Simulation summary

InAs (indium arsenide), (110) surface slab, thickness ≈ 9 Å by PBE -> calculated Eg^dir 0.881 eV
GeBi2Te4 (space group R3m, rhombohedral) by r²SCAN+SOC (remark: doubtful: the gap is so narrow that the bands may be crossed or inverted) -> calculated Eg^dir 0.057 eV [measured: GeBi2Te4 (R-3m): band gap = 0.2 eV (0 K)]
GeBiSbTe4 (space group P2_1/m, monoclinic), freestanding sheet, 1 monolayer by HSE06@PBE -> calculated Eg^dir 1.258 eV [measured: bulk GeBiSbTe4 (trigonal, R-3m): band gap = 0.2 eV]
GaSe (gallium selenide) (space group P-6m2, hexagonal), freestanding sheet, 1 monolayer by HSE06@PBE -> calculated Eg^dir 2.955 eV [measured: bulk GaSe (ε, P-6m2): smallest direct gap = 2.03 eV (single crystal, 300 K, from excitonic lineshape fit to absorption edge, E perpendicular to c, optical absorption)]